Simulation summary

C6H16N6O10Zn [C2/c]; r2SCAN+rVV10 shifted to the HSE06 gap; 589 nm refractive index along an indicatrix axis inclined at 9° to a 1.48; refractive index n along [010] at λ = 589 nm 1.63; 589 nm index of refraction with vibration direction nearly normal to (001) 1.70
Bi2Se [P-3m1]; r2SCAN+rVV10; avg. Bader vol. (Bi) 30.8 Å³; avg. Bader vol. (Se) 31.4 Å³
TlAg3Cl2F6 [C2/m]; r2SCAN meta-GGA; avg. Bader vol. (Tl) 15.9 Å³; avg. Bader vol. (Ag) 17.0 Å³; avg. Bader vol. (Cl) 25.6 Å³; avg. Bader vol. (F) 15.0 Å³
Pd3Cu [Pm-3m]; r2SCAN meta-GGA; avg. Bader vol. (Pd) 15.1 Å³; avg. Bader vol. (Cu) 11.1 Å³
La3GaSi3 [Imm2]; HSE06 hybrid DFT; calculated E_g 0.00 eV
La2SnSe4 [C2/m]; r2SCAN+rVV10; bulk modulus K 40 GPa
K2C3O5N4 [P21/c]; r2SCAN meta-GGA; energy offset between the first and second valence bands 0.00 eV
La8CoMn7O24 [Pm-3m]; HSE06 hybrid DFT; calculated E_g (one spin channel) 3.91 eV
ZrPt2Zn [Fm-3m]; r2SCAN meta-GGA; first-neighbor distance r(Pt–Zn) 2.78 Å; first-neighbor distance r(Zr–Pt) 2.78 Å
Hf4AuAlC2 [P-6m2]; r2SCAN meta-GGA; spectral position of the reflectivity minimum 460 nm; reflectivity at the dip wavelength 37 %
Mg3Ru5P4 [Pm]; r2SCAN meta-GGA; imaginary part of the dielectric constant due to interband transitions at 0.5 eV 38; imaginary part of the dielectric constant due to interband transitions at 0.75 eV 34; imaginary part of the dielectric constant due to interband transitions at 1 eV 32; imaginary part of the dielectric constant due to interband transitions at 1.25 eV 27; imaginary part of the dielectric constant due to interband transitions at 1.5 eV 22; imaginary part of the dielectric constant due to interband transitions at 2 eV 20
iseite (Mn2Mo3O8); r2SCAN+U; bulk modulus K 173 GPa